F at the Σ3 (112)[1$\bar{1}$0] symmetric tilt grain boundary (coherent twin) in bcc Mo (1.37 solute atoms per nm²) was studied in GGA-PBEsol (remark: the same calculation in r2SCAN missed its lab check), where its segregation energy from its most stable site in bulk Mo (negative if bound) (most stable site) equals -0.82 eV.